HSE06 on r²SCAN geometries gives a Zn atom (bonded to 4 O and 1 H; to 4 O without the defect; 1.79 Å from the defect) at an O vacancy with one H 2.4 Å away (charge -1; as H on metal; the missing O was bonded to 1 In and 3 Zn; the metals nearest to the vacant site are In at 1.7 Å, Zn at 1.8 Å, Zn at 2.0 Å, Zn at 2.3 Å and In at 3.3 Å) in amorphous In-Zn oxide (In:Zn = 1:3) (remark: such values missed their lab check; a learned potential made the glass; it may ionize in a larger cell; metals trap two of the electrons, and in HSE06 such forms are almost never as stable as charge +1) a zinc-67 quadrupolar coupling C_Q of 30.5 MHz.
HSE06 on r²SCAN geometries gives a Zn atom (bonded to 4 O; 2.39 Å from the defect) at two interstitial H from a split H2 (charge 0; as one H on metal and a hydroxyl; the metals nearest to either H are Zn at 1.6 Å, Zn at 2.4 Å, Zn at 2.5 Å, In at 2.6 Å and In at 2.7 Å) in amorphous In-Zn mixed oxide with a molar In-to-Zn ratio of 1:5 (remark: such values missed their lab check; a learned potential made the glass; includes a lasting rearrangement of the glass) a zinc-67 quadrupolar coupling C_Q of 17.8 MHz.
HSE06 on r²SCAN geometries gives a Zn atom (bonded to 4 O; 3.51 Å from the defect) at interstitial H (charge -1; as H on metal; nearest metals Zn at 1.7 Å, Zn at 1.9 Å, In at 2.3 Å, Zn at 2.5 Å and Zn at 3.1 Å) in amorphous In-Ga-Zn-O (In:Ga:Zn = 5:1:6) (remark: such values missed their lab check; a learned potential made the glass; usually not the lowest form at this charge; includes a lasting rearrangement of the glass) a zinc-67 quadrupolar coupling C_Q of 21.1 MHz.
HSE06 on r²SCAN geometries predicts that a Zn atom (bonded to 4 O; to 5 O without the defect; 3.46 Å from the defect) at an O vacancy with one H 2.7 Å away (charge -1; as H on metal; the missing O was bonded to 1 In and 2 Zn; the metals nearest to the vacant site are Zn at 1.2 Å, Zn at 1.8 Å, In at 2.3 Å, Ga at 2.9 Å and Ga at 2.9 Å) in amorphous form of InGaZnO4 (remark: such values missed their lab check; a learned potential made the glass; metals trap two of the electrons, and in HSE06 such forms are almost never as stable as charge +1; the sign means little, as η is near 1) has a zinc-67 quadrupolar coupling C_Q of -26.7 MHz.
HSE06 on r²SCAN geometries gives a Zn atom (bonded to 4 O; 3.82 Å from the defect) at an O vacancy holding one H (charge +1; as H on metal; the missing O was bonded to 1 Ga and 2 Zn; nearest metals Ga at 1.7 Å, Zn at 1.9 Å, Zn at 2.1 Å, Ga at 3.2 Å and Zn at 3.2 Å) in amorphous Ga-Zn oxide (Ga:Zn = 1:5) (remark: such values missed their lab check; a learned potential made the glass; the sign means little, as η is near 1) a zinc-67 quadrupolar coupling C_Q of 25.5 MHz.
r2SCAN meta-GGA predicts that a Zn atom (bonded to 4 O; 3.54 Å from the defect) at an O vacancy (charge 0; the missing O was bonded to 2 Ga and 1 Zn; nearest metals Ga at 1.6 Å, Zn at 1.8 Å, Ga at 2.3 Å, Ga at 2.5 Å and Zn at 3.4 Å) in amorphous Ga-Zn mixed oxide with a molar Ga-to-Zn ratio of 2:1 (remark: such values missed their lab check; a learned potential made the glass) has a zinc-67 quadrupolar coupling C_Q of 11.8 MHz and a η_Q of 0.40.
HSE06 on r²SCAN geometries gives a Zn atom (bonded to 4 O; 3.26 Å from the defect) at interstitial H (charge -1; as H on metal; nearest metals Ga at 1.7 Å, Zn at 1.7 Å, Ga at 2.6 Å, Zn at 2.9 Å and Zn at 3.3 Å) in amorphous Ga-Zn mixed oxide with a molar Ga-to-Zn ratio of 1:2 (remark: such values missed their lab check; a learned potential made the glass; usually not the lowest form at this charge; the sign means little, as η is near 1) a zinc-67 quadrupolar coupling C_Q of -12.1 MHz.
HSE06 on r²SCAN geometries predicts that a Zn atom (bonded to 4 O; 3.51 Å from the defect) at an O vacancy holding one H (charge +1; as H on metal; the missing O was bonded to 1 In and 2 Zn; nearest metals Zn at 1.8 Å, In at 2.1 Å, Zn at 2.4 Å, Zn at 3.4 Å and Zn at 3.5 Å) in amorphous In-Zn mixed oxide with a molar In-to-Zn ratio of 1:1 (remark: such values missed their lab check; a learned potential made the glass; the structure isn't a minimum in HSE06) has a zinc-67 quadrupolar coupling C_Q of 33.7 MHz.
LAK on r²SCAN geometries predicts that a Zn atom (bonded to 5 O; 3.82 Å from the defect) at interstitial H (charge +1; as a hydroxyl; nearest metals Ga at 2.4 Å, Zn at 2.6 Å, Zn at 2.6 Å, Ga at 2.8 Å and Zn at 3.1 Å) in amorphous In-Ga-Zn-O (In:Ga:Zn = 1:3:6) (remark: such values missed their lab check; a learned potential made the glass) has a zinc-67 quadrupolar coupling C_Q of -27.9 MHz.
r2SCAN meta-GGA gives a Zn atom (bonded to 4 O; 3.99 Å from the defect) at an O vacancy (charge 0; the missing O was bonded to 3 In and 1 Zn; nearest metals In at 2.0 Å, In at 2.2 Å, In at 2.5 Å, Zn at 3.3 Å and In at 3.5 Å) in amorphous In-Zn mixed oxide with a molar In-to-Zn ratio of 5:1 (remark: such values missed their lab check; a learned potential made the glass; it may ionize in a larger cell) a zinc-67 quadrupolar coupling C_Q of 24.6 MHz and a η_Q of 0.72.
HSE06 on r²SCAN geometries predicts that a Zn atom (bonded to 5 O at 2.01 to 2.26 Å) in amorphous In-Zn mixed oxide with a molar In-to-Zn ratio of 1:2 (pristine structure from quench run 7) (remark: such values missed their lab check; a learned potential made the glass) has a zinc-67 quadrupolar coupling C_Q of 15.9 MHz.
LAK on r²SCAN geometries gives a Zn atom (bonded to 5 O; 3.81 Å from the defect) at an O vacancy holding one H (charge +1; as H on metal; the missing O was bonded to 1 In, 1 Ga and 1 Zn; nearest metals Zn at 1.9 Å, In at 2.2 Å, In at 3.0 Å, Zn at 3.1 Å and Zn at 3.1 Å) in amorphous In-Ga-Zn-O (In:Ga:Zn = 2:1:3) (remark: such values missed their lab check; a learned potential made the glass; includes a lasting rearrangement of the glass) a zinc-67 quadrupolar coupling C_Q of -11.5 MHz.
HSE06 on r²SCAN geometries predicts that a Zn atom (bonded to 5 O; to 4 O without the defect; 2.66 Å from the defect) at interstitial H (charge -1; as a hydroxyl; nearest metals Zn at 2.5 Å, Zn at 2.7 Å, In at 2.7 Å, In at 3.0 Å and In at 3.0 Å) in amorphous In-Zn mixed oxide with a molar In-to-Zn ratio of 2:1 (remark: such values missed their lab check; a learned potential made the glass; the structure isn't a minimum in HSE06; it may ionize in a larger cell; metals trap two of the electrons, and in HSE06 such forms are almost never as stable as charge +1; includes a lasting rearrangement of the glass) has a zinc-67 quadrupolar coupling C_Q of -25.9 MHz.
r2SCAN meta-GGA predicts that a Zn atom (bonded to 4 O; to 5 O without the defect; 2.92 Å from the defect) at an O vacancy (charge +2; the missing O was bonded to 3 In and 1 Zn; nearest metals In at 2.2 Å, In at 2.4 Å, In at 2.4 Å, Zn at 2.9 Å and Ga at 3.5 Å) in amorphous In-Ga-Zn-O (In:Ga:Zn = 2:1:1) (remark: such values missed their lab check; a learned potential made the glass; includes a lasting rearrangement of the glass) has a zinc-67 quadrupolar coupling C_Q of 12.5 MHz and a η_Q of 0.84.
HSE06 on r²SCAN geometries gives a Zn atom (bonded to 5 O at 1.96 to 2.20 Å) in amorphous In-Ga-Zn-O (In:Ga:Zn = 2:1:2) (pristine structure from quench run 7) (remark: such values missed their lab check; a learned potential made the glass) a zinc-67 quadrupolar coupling C_Q of 10.9 MHz.
r2SCAN meta-GGA gives a Zn atom (bonded to 4 O; to 5 O without the defect; 3.33 Å from the defect) at interstitial H (charge -1; as a hydroxyl; nearest metals Ga at 2.3 Å, Zn at 2.4 Å, In at 2.7 Å, Zn at 2.8 Å and In at 2.9 Å) in amorphous In-Ga-Zn-O (In:Ga:Zn = 5:1:3) (remark: such values missed their lab check; a learned potential made the glass; it may ionize in a larger cell; metals trap two of the electrons, and in HSE06 such forms are almost never as stable as charge +1; includes a lasting rearrangement of the glass) a zinc-67 quadrupolar coupling C_Q of -30.1 MHz and a η_Q of 0.81.